Calculated properties

## diamond cubic Si, (V<sub>Si</sub> + Au<sub>Si</sub>) complex
HSE06 hybrid DFT results
remark: shallow levels aren't counted
sole stable charge state q: -1 e

## zinc-blende GaSb (space group #216), (H<sub>i</sub> + Zn<sub>Ga</sub>) complex
HSE06 hybrid DFT results
remark: shallow levels aren't counted
sole stable charge state q: 0 e

## bixbyite In2O3 (space group Ia-3), Ge on In's site next to Hf on In's site
HSE06 hybrid DFT results
remark: shallow levels aren't counted
sole stable charge state q: 2 e

## diamond-cubic Ge (space group Fd-3m), In on Ge's site next to interstitial O
HSE06 hybrid DFT results
remark: shallow levels aren't counted
sole stable charge state q: -1 e

## wurtzite ZnO (space group P63mc), Ga on Zn's site next to interstitial H
HSE06 hybrid DFT results
remark: shallow levels aren't counted
sole stable charge state q: 2 e

## alpha-GaN, (O<sub>N</sub> + In<sub>Ga</sub>) complex
HSE06 hybrid DFT results
remark: shallow levels aren't counted
sole stable charge state q: 1 e

## antiferrodistortive SrTiO<sub>3</sub>, La<sub>Sr</sub>
HSE06 hybrid DFT results
remark: sensitive to the host's soft mode; the perfect host can distort, which the reference lacks; shallow levels aren't counted
sole stable charge state q: 1 e

## zinc-blende InP, (Si<sub>In</sub> + Si<sub>In</sub>) complex
HSE06 hybrid DFT results
remark: shallow levels aren't counted
sole stable charge state q: 2 e

## monoclinic Ga<sub>2</sub>O<sub>3</sub>, (Sn<sub>Ga</sub> + Al<sub>Ga</sub>) complex
HSE06 hybrid DFT results
remark: shallow levels aren't counted
sole stable charge state q: 1 e

## CuAu-I ordered InGaAs2 (space group P-4m2), S on As's site, an ordered alloy
HSE06 hybrid DFT results
remark: shallow levels aren't counted
sole stable charge state q: 1 e

## 2H-WSe<sub>2</sub> (space group #194), (V<sub>Se</sub> + Nb<sub>W</sub>) complex
HSE06 hybrid DFT results
remark: shallow levels aren't counted
sole stable charge state q: -1 e

## alpha-quartz GeO<sub>2</sub> (space group #152), Si<sub>Ge</sub>
HSE06 hybrid DFT results
remark: shallow levels aren't counted
sole stable charge state q: 0 e

## anatase (TiO<sub>2</sub>), V<sub>O</sub>
HSE06 hybrid DFT results
remark: shallow levels aren't counted
sole stable charge state q: 2 e

## zinc-blende CdTe, (H<sub>i</sub> + H<sub>i</sub>) complex
HSE06 hybrid DFT results
remark: shallow levels aren't counted
sole stable charge state q: 0 e

## zinc-blende Si<sub>0.5</sub>Ge<sub>0.5</sub>, (Ga<sub>Si</sub> + B<sub>Si</sub>) complex, an ordered alloy
HSE06 hybrid DFT results
remark: B_Si–Ga_Si(-2) can rearrange into a lower defect; shallow levels aren't counted
sole stable charge state q: -2 e

## InGaZnO<sub>4</sub> (space group #10), (Sn<sub>In</sub> + Hf<sub>In</sub>) complex, an ordered alloy
HSE06 hybrid DFT results
remark: shallow levels aren't counted
sole stable charge state q: 2 e

## zinc-blende GaAs (space group F-43m), Mg on Ga's site next to Si on Ga's site
HSE06 hybrid DFT results
remark: shallow levels aren't counted
sole stable charge state q: 0 e

## 4H-SiC, (Ge<sub>Si</sub> + C<sub>Si</sub>) complex
HSE06 hybrid DFT results
remark: shallow levels aren't counted
sole stable charge state q: 0 e

## molybdenite (MoS<sub>2</sub>) (space group #194), (H<sub>i</sub> + N<sub>S</sub>) complex
HSE06 hybrid DFT results
remark: shallow levels aren't counted
sole stable charge state q: 0 e

## zinc-blende GaP, (Zn<sub>Ga</sub> + Te<sub>P</sub>) complex
HSE06 hybrid DFT results
remark: shallow levels aren't counted
sole stable charge state q: 0 e

## zinc-blende ZnSe, (Li<sub>Zn</sub> + Al<sub>Zn</sub>) complex
HSE06 hybrid DFT results
remark: shallow levels aren't counted
sole stable charge state q: 0 e